First-principles data

1. RbBeSb (P6_3/mmc): LDA hole effective mass (harmonic mean over directions) 0.267 m_e
2. GeClI (Pnma): r2SCAN+rVV10 (remark: doubtful) hole effective mass (harmonic mean over directions) 0.867 m_e
3. C6H9N3S2 (P21), -1.2% biaxial strain in the (001) plane: r2SCAN-L (remark: doubtful) hole effective mass (harmonic mean over directions) 8.589 m_e
4. C6H8N2O2 (P2_1/c), at 2 GPa: optB86b-vdW hole effective mass (harmonic mean over directions) 2.304 m_e
5. Ba2SrHgO4 (P2/m): LDA (remark: doubtful) hole effective mass (harmonic mean over directions) 0.907 m_e
6. Ba2AlNbO6 (Fm-3m), -1% biaxial strain in the (111) plane: PBEsol (remark: doubtful: the result may have an error that comes from the set-up or the analysis) hole effective mass (harmonic mean over directions) 1.210 m_e
7. C4H4GaI3N2 (P-1), -0.8% biaxial strain in the (001) plane: HSE06+D3(BJ) (remark: doubtful) hole effective mass (harmonic mean over directions) 2.089 m_e
8. C16H11ClO (P1), -1% biaxial strain in the (001) plane: rVV10 hole effective mass (harmonic mean over directions) 2.432 m_e, strain energy E_s 0.144 meV/atom, avg. in-plane stress (+ = tension) -0.255 GPa
9. Ge2Bi2S2Te3 (R3m), +1.6% biaxial strain in the (0001) plane, other dimensions held: r2SCAN+rVV10 hole effective mass (harmonic mean over directions) 0.485 m_e, strain energy E_s 4.327 meV/atom, avg. in-plane stress (+ = tension) 1.593 GPa
10. CCl3F3Si (C2/m): r2SCAN+D4 (remark: doubtful) hole effective mass (harmonic mean over directions) 2.705 m_e
11. lead tetroxide (Pb3O4) (Pbam): r2SCAN hole effective mass (harmonic mean over directions) 0.542 m_e
12. YGaN2 (C2/m): r2SCAN hole effective mass (harmonic mean over directions) 0.589 m_e